{"formula": "ferroelectric lithium tantalate", "sg": "R3c, No. 161", "case": "Mg-for-Ta substitution, atoms exchanged with reservoirs of the pure elements", "xc": "hybrid DFT (HSE06)", "remark": "a hybrid suits this metal reservoir poorly; not checked against measurements", "formation energy (E_F = E_g/2) [eV]": 5.05, "stable charge state q at midgap E_F [e]": -3, "E_f(q = -3, E_F = E_VBM) [eV]": 13.28}
{"formula": "zinc-blende Ge0.5Si0.5", "case": "B-for-Si substitution, atoms exchanged with reservoirs of the pure elements", "xc": "r2SCAN with HSE06 band edges", "remark": "not checked against measurements", "formation energy (E_F = E_g/2) [eV]": 0.74, "stable charge state q at midgap E_F [e]": -1}
{"formula": "rhombohedral bismuth telluride", "case": "Cu interstitial, atoms exchanged with reservoirs of the pure elements", "xc": "rev-vdW-DF2 with HSE06 band edges", "remark": "a lower state may be missing; not checked against measurements", "formation energy (E_F = E_g/2) [eV]": 0.47, "stable charge state q at midgap E_F [e]": 1}
{"formula": "tetragonal rutile tin dioxide", "case": "C-for-Sn substitution, atoms exchanged with reservoirs of the pure elements", "xc": "r2SCAN with HSE06 band edges", "remark": "not checked against measurements", "formation energy (E_F = E_g/2) [eV]": 5.77, "stable charge state q at midgap E_F [e]": 0.00}
{"formula": "rutile germania", "sg": "P4_2/mnm, No. 136", "case": "Ti-for-Ge substitution, atoms exchanged with reservoirs of the pure elements", "xc": "hybrid DFT (HSE06)", "remark": "a hybrid suits this metal reservoir poorly; not checked against measurements", "formation energy (E_F = E_g/2) [eV]": -4.17, "stable charge state q at midgap E_F [e]": 0.00, "E_f(q = 0, E_F = E_VBM) [eV]": -4.17, "E_f(q = -1, E_F = E_VBM) [eV]": -0.59}
{"formula": "alpha-silicon nitride", "case": "Sn-for-Si substitution, Wyckoff 6c, CN = 4 (N), d_avg = 1.74 Å, μ_i = μ_i(elemental phase)", "xc": "hybrid DFT (HSE06)", "remark": "not checked against measurements", "formation energy (E_F = E_g/2) [eV]": 4.36, "stable charge state q at midgap E_F [e]": 0.00, "E_f(q = 0, E_F = E_VBM) [eV]": 4.36, "E_f(q = -2, E_F = E_VBM) [eV]": 13.36}
{"formula": "HfO2", "sg": "Pca21", "case": "Ag on Hf's site, with the pure elements as reservoirs", "xc": "r2SCAN with HSE06 band edges", "remark": "not checked against measurements", "formation energy (E_F = E_g/2) [eV]": 10.37, "stable charge state q at midgap E_F [e]": -3}
{"formula": "sinoite (disilicon dinitride oxide)", "case": "Ni-for-Si substitution, atoms exchanged with reservoirs of the pure elements", "xc": "hybrid DFT (HSE06)", "remark": "a hybrid suits this metal reservoir poorly; not checked against measurements", "formation energy (E_F = E_g/2) [eV]": 5.06, "stable charge state q at midgap E_F [e]": -1, "E_f(q = +1, E_F = E_VBM) [eV]": 6.82, "E_f(q = 0, E_F = E_VBM) [eV]": 7.26, "E_f(q = -1, E_F = E_VBM) [eV]": 8.36, "E_f(q = -2, E_F = E_VBM) [eV]": 11.74}
{"formula": "monoclinic gallium(III) oxide", "case": "Nb-for-Ga substitution, 4i lattice site bonded to 6 O, mean bond length 2.00 Å, formation energies referenced to the elements in their standard phases", "xc": "hybrid DFT (HSE06)", "remark": "a lower state may be missing; a hybrid suits this metal reservoir poorly; not checked against measurements", "formation energy (E_F = E_g/2) [eV]": -3.00, "stable charge state q at midgap E_F [e]": 2, "E_f(q = +2, E_F = E_VBM) [eV]": -7.23, "E_f(q = +1, E_F = E_VBM) [eV]": -4.20}
{"formula": "zircon-type hafnium silicate", "case": "Mo-for-Hf substitution, atoms exchanged with reservoirs of the pure elements", "xc": "r2SCAN with HSE06 band edges", "remark": "not checked against measurements", "formation energy (E_F = E_g/2) [eV]": 7.04, "stable charge state q at midgap E_F [e]": 0.00}
{"formula": "indium gallium zinc oxide", "sg": "R3m, No. 160", "case": "Pt-for-Ga substitution, atoms exchanged with reservoirs of the pure elements", "xc": "rev-vdW-DF2 with HSE06 band edges", "remark": "not checked against measurements", "formation energy (E_F = E_g/2) [eV]": 5.63, "stable charge state q at midgap E_F [e]": 0.00}
{"formula": "GaAl7N8", "sg": "Cm", "case": "Hf on Ga's site, an ordered alloy, with the pure elements as reservoirs", "xc": "hybrid DFT (HSE06)", "remark": "a hybrid suits this metal reservoir poorly; not checked against measurements", "formation energy (E_F = E_g/2) [eV]": -1.30, "stable charge state q at midgap E_F [e]": 1, "E_f(q = +1, E_F = E_VBM) [eV]": -3.92, "E_f(q = 0, E_F = E_VBM) [eV]": 0.91}